crystal & space group & system & theory & remark & result \\
\hline
Ta$_{5}$Pd$_{2}$ & #139 & uniaxial [100] strain of +3.6%, laterally clamped & MS1 & - & calculated E$_{g}$ 0.00 eV \\
Rh2ZnPdBi8 & I4/mmm & - & PBEsol+DMFT & - & long-time d-shell moment in the paramagnet (maximum over sites) 0.040 μ_B; largest instantaneous d-electron local moment 1.125 μ_B; QP mass enhancement 1.031 \\
VMnPd$_{6}$ & #123 & P = 10 GPa & AM05 & - & magnetization M 0.58 μ_B/atom \\
Pt$_{2}$Ni$_{2}$CoRu$_{3}$ & #107 & - & SevenNet-0 (machine-learned potential) & - & mean atomic volume 13.3 Å³/atom \\
HoSH & #187 & with the lattice vectors of HoSeH & PBEsol & - & magnetization M 1.32 μ_B/atom \\
WCo$_{2}$Ni$_{2}$Al$_{5}$ & #160 & - & LDA & doubtful: it includes the strain energy of another functional's geometry & formation energy -0.41 eV/atom \\
LaCuO3 & R-3c & - & HSE06 & doubtful: it includes the strain energy of another functional's geometry & formation energy -1.95 eV/atom \\
TaSn$_{3}$S$_{2}$Se$_{6}$ & #156 & - & vdW-DF2 & - & DOS within ~0.4 eV of E$_{F}$ 0.229 states/eV per atom \\
Pb2CaNP & P4/mmm & - & BEEF-vdW & - & DOS within ~0.2 eV of E$_{F}$ 0.374 states/eV per atom \\
Co$_{2}$PdSe$_{4}$ & #1 & Cm atomic arrangement & SOGGA & - & DOS within ~0.4 eV of E$_{F}$ 0.750 states/eV per atom \\
ZrV$_{2}$WN$_{2}$ & #119 & - & PBEsol & - & mean atomic volume 11.6 Å³/atom \\
Zr$_{2}$SiC & #194 & - & PET-OMat-S (machine-learned potential) & - & formation energy -0.80 eV/atom \\
CrIr$_{3}$ & #221 & +1.5% [110]/[001] shear strain & PBEsol & - & calculated E$_{g}$ 0.00 eV \\
MoPtAu & Cmmm & - & r2SCAN+SOC & - & mean atomic volume 15.9 Å³/atom \\
BaNiO₃ & #221 & - & r²SCAN & - & spin polarization around the Fermi energy -68.81 %; largest atomic spin magnetic moment 1.054 μ_B \\
Cu$_{2}$Ni & #63 & - & BLYP & - & DOS within ~0.2 eV of E$_{F}$ 0.500 states/eV per atom \\